Calculated properties

K2Mg2Si2O7(10-10) surface (P-31m), outermost layer KMg, subsurface 2 O / DFT-r2SCAN / occupied surface-state energy relative to the VBM: 0.21 eV / tensile surface stress τ averaged over in-plane directions: 0.2 N/m